First-principles data

PBEsol run on AlGaInSb3 in Imm2, +1% uniaxial strain along [001], other dimensions held (remark: without LO-TO splitting) finished: highest-frequency Γ mode without LO–TO splitting = 312 cm⁻¹
PBEsol run on zinc-blende BP in F-43m, -2.4% biaxial strain in the (110) plane finished: theoretical density = 3.130 g/cm³, average nearest-neighbor distance = 1.919 angstrom, smallest first-neighbour distance of boron = 1.919 angstrom, maximum distance from B to its first-shell neighbors = 1.943 angstrom, strain component in the direction normal to (110) = 0.737 % [observed: unstrained BP (zincblende, F-43m): density = 2.94 g/cm³]
RPBE run on Tl9ScLu2 in P-3m1 finished: calculated Eg = 0.00 eV
B3LYP run on AlScYN3 in P3m1, on the lattice of YScGaN3 finished: calculated Eg^dir = 3.192 eV